According to DFT (PBEsol), the (10-10) surface of ThPtIn (P-62m) (19.5 Å film) has a DOS within ~0.2 eV of E_F of 0.624 states/eV per atom.
At the r2SCAN-L level, the (0 0 1) surface plane of IrNb4Ru5 (P-1) (slab thickness = 12.2 Å) shows a DOS within ~0.2 eV of E_F of 0.850 states/eV per atom.